formula  symmetry  case  theory  calculated bandgap energy [eV]
Mg3Y2Au2  Cmmm, orthorhombic  -  LDA  0.00
PbSnSTe  P21/m, monoclinic  (010) surface plane, 8.6 Å thick layer  GW (G0W0@r2SCAN)  1.82
AuAg4In  Cmmm, orthorhombic  (010) surface plane, 12.5 Å thick layer  r2SCAN+D3(BJ)+SOC  0.00
MgScNi  P4/mmm, tetragonal  (110) surface plane, 9.0 Å thick layer  HSE06  0.00
Na3LiWO5  P-1  (110) surface, 8.7 Å film  HSE06  5.04
UFeSi  Pnma, orthorhombic  (010) surface plane, 7.7 Å thick layer  HSE06  0.00
K2NaP  P63mc  -  HSE06@PBE  0.87
SmRhO3  Pnma  -  sX-LDA  2.63
Mg3ZnC4N8  C2, monoclinic  -  HSE06  5.15
PbRu2O6  P-31m, trigonal  -  HSE06  0.00
In2SeS  P63mc, hexagonal  two-dimensional structure, number of layers: 4  MS-B86bl  1.20
Hf6Ta2Si2GeC  C2, monoclinic  -  optB86b-vdW  0.00